[DD-PBE0 on HSE06 geometries] monoclinic ZrO2 in P2_1/c, H interstitial defect adjacent to a H interstitial defect, charge +1, spin 1/2, about C1 symmetry, nucleus: Zr with 7 O at 2.05 to 2.29 Å, 3.32 Å from the atom with the most spin (remark: hardly checked against measurements for such a metal; this charge is never the stable one; much of the isotropic part may be the PAW potential's error; the isotropic part is numerically unsure by about 3 MHz; the orbital term is left out, and may be large; the isotropic part lacks core polarization): isotropic ⁹¹Zr hyperfine coupling a = 9.23 MHz
[B2GP-PLYP-D3(BJ)//ωB97X-D3(BJ)] dissociative electron attachment to gas-phase TaCl2I yielding Cl⁻ and TaClI (remark: not checked against measurements; a ground state's spin is unsure): thermochemical threshold energy at 0 K = 1.31 eV
[harmonic transition-state theory on RPBE//rev-vdW-DF2] the reaction ring-C6* → chain-C6* on Al/Sc-terminated Al3Sc(111), chain-C6: a chain of bare carbon atoms, ring-C6: a ring of bare carbon atoms: log10 of the forward rate constant in s⁻¹ (200 °C) = 0.0, log10 of the forward rate constant in s⁻¹ (300 °C) = 2.4, log10 of the forward rate constant in s⁻¹ (400 °C) = 4.2, log10 of the backward rate constant in s⁻¹ (300 °C) = 5.0
[B3LYP-D4/C-PCM] aqueous cleavage of the Si-O bond of Si(OH)2-O in the ring Si(OH)2O(Si(OH)2O)3 (a cluster model of SiO2) by OH⁻, 3 additional explicit H₂O, etchant at 1 mol L⁻¹, associative reaction path (remark: this method missed its lab check): Gibbs energy rise at 25 °C (between the two points that set ωB97M-V's barrier) = 67.5 kJ/mol
[r2SCAN+rVV10] InMe3 adsorbed on Si(100)-(2×1), with one F on each dimer atom, coverage 0.85 per nm², reacted: split into InC2H6F (with F from the surface, unbound) and CH3 (on Si), 1 In-C bond opened (remark: not checked against measurements; other products may be lower): reactive adsorption energy from the gas (negative if exothermic) = -1.72 eV
[DD-r2SCAN] zinc-blende Si0.5Ge0.5, Ta substituting for Si, ordered compound, not a random alloy, M_tot(q = 0) = 1 μB, M_tot(q = -1) = 2 μB (remark: such values missed their lab check): emission width at 0 K (electron capture at charge 0) = 0.06 eV, emission width at 0 K (hole capture at charge -1) = 0.06 eV
[r2SCAN with semicore states] amorphous Ga-Zn oxide (Ga:Zn = 1:2), O atom (bonded to 1 Ga and 3 Zn at 1.88 to 2.07 Å), defect-free, quenched sample 2 (remark: such values missed their lab check; a learned potential made the glass): quadrupole coupling C_Q of ¹⁷O = 3.34 MHz
[r2SCAN meta-GGA] amorphous 1:3:6 indium-gallium-zinc oxide, Zn atom (with a share of the trapped electrons; neighbours O at 1.90, 1.95 and 2.03 Å; nearest metal Zn at 2.58 Å; 2.61 Å from the defect) at an O vacancy holding one H (charge -1; as H on metal; the missing O was bonded to 2 Ga and 2 Zn; nearest metals Ga at 1.8 Å, Ga at 2.2 Å, Zn at 2.4 Å, Zn at 2.6 Å and Zn at 2.9 Å) (remark: not checked against measurements; a learned potential made the glass; metals trap two of the electrons, and in HSE06 such forms are almost never as stable as charge +1; without the cell's charged background, about 0.2 eV higher per unit of positive charge; with the core hole its sign may differ): initial-state Zn 1s binding-energy shift (relative to its element's mean in the defect-free film) = 0.43 eV, initial-state Zn 1s binding-energy shift (relative to the same atom without the defect) = 0.61 eV
[r2SCAN ΔSCF on r2SCAN+rVV10 geometries] bare Ru(0001), surface Ru atom (bonded to 9 Ru, and to Cl of the adsorbate; level with the adsorbate-free surface's top heavy atom; one of 3 alike) beside reacted SiHCl3 (split into Cl2Si (on Ru), H (on Ru) and Cl (on Ru)), coverage 0.99 per nm² (remark: its lab check passed, but had no case like this; other products may be lower): core-level Ru 3d5/2 binding energy (from the Fermi level, calibrated to one measured line) = 279.74 eV, core-level Ru 3d5/2 binding-energy shift (relative to the substrate's own line) = -0.25 eV, initial-state part of the Ru 3d5/2 shift (relative to the substrate's own line) = -0.20 eV, final-state (screening) part of the Ru 3d5/2 shift (relative to the substrate's own line) = -0.05 eV
[TASK] an N vacancy near the interface of Si3N4 on the polar faces of GaN, 3.7 Å into the amorphous Si3N4 from interface 1, the Ga face, (0001), of GaN against Si3N4, at a site bonded to 3 Si (remark: one site in one model; a metastable level in HSE06; the defect moves or rebonds away from this site; includes a wider rearrangement of the stack; not converged with the cell's size; the same calculation in HSE06 missed its lab check): transition level above valence band of GaN (+1/0) = 2.21 eV, transition level above valence band of GaN (0/-1) = 1.84 eV
[r2SCAN + spin-orbit coupling + Boltzmann transport with a constant mean free path] hexagonal WC in P-6m2, relaxed using the r2SCAN functional (remark: not checked against measurements): transverse orbital magnetoresistance Δρ/ρ (averaged over three axes, with field times mean free path at 100 T nm) = 0.73 %, transverse orbital magnetoresistance Δρ/ρ (averaged over three axes, with field times mean free path at 1000 T nm) = 45 %, longitudinal orbital magnetoresistance Δρ/ρ (averaged over three axes, with field times mean free path at 100 T nm) = 0.075 %, longitudinal orbital magnetoresistance Δρ/ρ (averaged over three axes, with field times mean free path at 1000 T nm) = 1.8 %
[LAK on r2SCAN geometries] InGaZnO4 (amorphous, low density, 5.53 g/cm³), O atom (bonded to 2 Ga and 1 Zn; 2.95 Å from the defect) at interstitial H (charge -1; as H on metal; nearest metals Ga at 1.6 Å, Zn at 2.0 Å, Ga at 2.6 Å, Zn at 3.1 Å and In at 3.2 Å) (remark: such values missed their lab check; a learned potential made the glass; usually not the lowest form at this charge; the sign means little, as η is near 1): quadrupole coupling C_Q of ¹⁷O = 4.05 MHz
[ωB97M-V with measured sublimation enthalpies and rev-vdW-DF2's formation energy of the solid] formation of solid MoSi2 from MoI4(g) and 9 SiH2Cl2(g) with release of SiI4(g), 6 SiHCl3(g) and 6 H2(g) (remark: this method missed its lab check): reaction enthalpy at 298 K = -4.81 eV
[transition-state theory on rev-vdW-DF2//r2SCAN+rVV10] amorphous Al2O3 with 7.2 OH per nm², tetrakis(dimethylamido)hafnium adsorbed on a full inhibitor layer of ethanol (bound by EtOH + OH* → C2H5O* + H2O; 5.4 per nm²), less one molecule per cell,, 1.11 nm² cell (remark: not checked against measurements; one patch of a glass that a learned potential made; the slab has a lower form; with estimated vibrations): Arrhenius activation energy of molecular desorption (250 °C) = 0.66 eV, log10 of the rate constant of molecular desorption in s⁻¹ (150 °C) = 11.3, log10 of the rate constant of molecular desorption in s⁻¹ (250 °C) = 12.8
[transition-state theory on ωB97M-V//r2SCAN+rVV10 with a CCSD(T) cluster correction] non-crystalline SiO2 with 4.1 surface OH per nm², reaction O-H* + SiH3(NiPr2) → O-SiH3* + HNiPr2 (first ligand exchange), 1.45 nm² supercell (remark: r2SCAN+rVV10 missed its lab check on barriers; one patch of a glass that a learned potential made; the products lie above the transition state; the reference surface relaxed to a lower form): log10 of the rate constant of crossing the barrier in s⁻¹ (from the adsorbed state, 100 °C) = 8.2, log10 of the rate constant of crossing the barrier in s⁻¹ (from the adsorbed state, 200 °C) = 9.0, log10 of the rate constant of crossing the barrier in s⁻¹ (from the adsorbed state, 300 °C) = 9.6, log10 of the rate constant of crossing the barrier in s⁻¹ (from the adsorbed state, 400 °C) = 10.0
[rev-vdW-DF2] NH2 overlayer on RhAl(110) with both Al and Rh exposed, supercell area of 1.01 nm² (remark: not checked against measurements; the surface itself rearranges): mean formation energy per adsorbate (11.9 per nm², against NH3(g) and H2(g)) = -0.01 eV, mean formation energy per adsorbate (13.8 per nm², against NH3(g) and H2(g)) = 0.09 eV
[r2SCAN+rVV10] layered hexagonal AlN alloyed with Mg and Sn (4.17% and 4.17% of the cation sublattice, respectively), flat layers imposed, fully relaxed, single Al44Mg2Sn2N48 SQS (remark: not checked against measurements): energy relative to the wurtzite phase = 223.0 meV per formula unit
[ωB97M-V//ωB97X-D3(BJ)] gas-phase ion-pair formation e⁻ + GaMe2(tBu) → GaMe2⁻ + tBu⁺ + e⁻ (remark: not checked against measurements): thermochemical threshold energy at 0 K = 8.36 eV
[r2SCAN+rVV10 + spin-orbit coupling] substitutional Bi on the Ga site in freestanding GaS monolayer (remark: such values missed their lab check): transition level above valence band (0/-1) = 2.38 eV, transition level below conduction band (0/-1) = 0.42 eV, transition level relative to the vacuum level (0/-1) = -4.11 eV, transition level above valence band (-1/-2) = 3.18 eV, transition level below conduction band (-1/-2) = -0.38 eV, transition level relative to the vacuum level (-1/-2) = -3.31 eV
[scalar-relativistic r2SCAN] an isolated pair of neutral Ge and Se atoms, lowest electronic state found, spin-unrestricted: expectation value of S² (2 Å apart) = 0.00
[r2SCAN meta-GGA] polar orthorhombic (Pca21) Hf0.5Zr0.5O2 with Sc on 6.25% of the cation sites and compensating vacancies on 1.56% of the O sites, (111) film at -3% biaxial strain, one quasi-random Hf15Zr15Sc2O63 cell (remark: not checked against measurements): theoretical band gap (counting any defect levels) = 3.94 eV
[ωB97M-V//ωB97X-D3(BJ)] gas-phase bond fission of ZrCl4(CO) yielding ZrCl3(CO) + Cl (remark: not checked against measurements): bond dissociation energy at 0 K = 4.52 eV
[harmonic transition-state theory on optB88-vdW//rev-vdW-DF2] the reaction Rh(CH2CHCHCH2)* + O* → Rh* + CH2CHCHCH2O* on Rh(111) (remark: the same calculation in rev-vdW-DF2 missed its lab check on barriers; the saddle is only one stage's, and another may be higher; DFT didn't follow the whole path): log10 of the forward rate constant in s⁻¹ (200 °C, per site at unit coverages) = -3.2, log10 of the forward rate constant in s⁻¹ (300 °C, per site at unit coverages) = -0.5, log10 of the forward rate constant in s⁻¹ (400 °C, per site at unit coverages) = 1.4, log10 of the backward rate constant in s⁻¹ (300 °C, per site at unit coverages) = 6.7
[HSE06 hybrid DFT] Ge-I, Ge vacancy adjacent to a H interstitial defect, M_tot = 1 μ_B at q = 0, M_tot = 0 μ_B at q = -1 (remark: the spin is unsure; such values missed their lab check): relaxation energy (charge 0, from the geometry of charge -1) = 0.10 eV, Huang Rhys factor (charge 0, from the geometry of charge -1) = 8.7, effective phonon energy (charge 0, along the 0/-1 configuration coordinate) = 11 meV, relaxation energy (charge -1, from the geometry of charge 0) = 0.14 eV, Huang Rhys factor (charge -1, from the geometry of charge 0) = 11, effective phonon energy (charge -1, along the 0/-1 configuration coordinate) = 13 meV